Computed values

According to HSE, Li₂Mg₂InGaO₆ (C2, monoclinic) has a ΔE_f of -2.18 eV atom⁻¹.
According to r2SCAN+D4, Cd₃Cu (Pmm2, orthorhombic) has an electronic DOS in a window of about ±0.2 eV centered on the Fermi energy of 0.231 states/eV per atom and a ⟨v_F⟩ of 13.32 10⁵ m/s.
According to HSE, alpha-quartz silicon dioxide (P3₂21, trigonal) (biaxial ε_∥ = +1%, (0001) plane) has a calculated band-gap energy of 7.75 eV. In experiments on unstrained SiO2 (quartz, P3121), the band gap is 9.0 eV (approximate).
According to GGA-PBEsol, AgInAt₄ (I4̄, tetragonal) (biaxial ε_∥ = -0.8%, (001) plane) has a mean atomic volume of 42.1 Å3/atom.
At the TM level, MgZrTeO₆ (P312, trigonal) (biaxial ε_∥ = +1%, (112̄0) plane) shows an energy relative to the unstrained structure of 1.138 meV atom⁻¹ and an avg. in-plane stress (+ = tension) of 1.777 GPa.
According to rVV10, SnZnS₂ (P6₃mc, hexagonal) has a ΔE_f of -0.66 eV atom⁻¹.
At the PBEsol+D3 level, SrCa₂Ga₄ (Immm, orthorhombic) (biaxial ε_∥ = +3.6%, (001) plane) shows a mean atomic volume of 26.3 Å3/atom.
At the r²SCAN level, Zn₂CdO₃ (Cmc2₁, orthorhombic) shows a ΔE_f of -1.48 eV atom⁻¹.
At the HSE level, BaZnSn (C2/m) shows an electronic DOS in a window of about ±0.2 eV centered on the Fermi energy of 0.120 states/eV per atom.
At the GGA-PBEsol level, Nb₂Ru₃In (P4/mmm, tetragonal) shows an electronic DOS in a window of about ±0.2 eV centered on the Fermi energy of 0.786 states/eV per atom, a direction-averaged ω_p of 3.292 eV, an in-plane Drude plasma frequency of 3.963 eV, a c-axis Drude plasma frequency of 1.046 eV, a direction-averaged resistivity scaling figure of merit (ρ_0λ) of 14.77 10⁻¹⁶ Ω m² and an in-plane ρ_0 × λ (⊥ c) of 10.34 10⁻¹⁶ Ω m².
According to HSE06+D3, AlSCl (P3m1, trigonal) (ε_[11̄00] = +0.5%, uniaxial) has a mean atomic volume of 24.0 Å3/atom.
At the HISS level, B₃AlSb₄ (Pm, monoclinic) shows a calculated band-gap energy of 0.59 eV.
According to LAK, zircon-type hafnium orthosilicate (biaxial ε_∥ = -3%, (001) plane) has a calculated band-gap energy of 6.39 eV. When unstrained HfSiO4 (amorphous) is measured, the band gap is 6.0 eV.
According to GGA-PBEsol, CsSrScI₆ (P312, trigonal) (remark: without LO-TO splitting) has a highest optical phonon frequency at Γ of 215 1/cm.
At the PET-MAD-S 1.6 (machine-learned potential) level, Mg₃ZnO₄ (Pmmm, orthorhombic) (under an applied pressure of 16 GPa) shows a direction-averaged lattice contribution to the thermal conductivity at 300 K of 36.22 W/m·K and a lattice thermal conductivity (κ_xx + κ_yy + κ_zz)/3 at 300 K with one isotope per element of 38.77 W/m·K.
At the rVV10 level, FeAsS₄ (C2/m, monoclinic) (remark: not the ground state) shows a net magnetic moment μ of 0.16 μB per atom.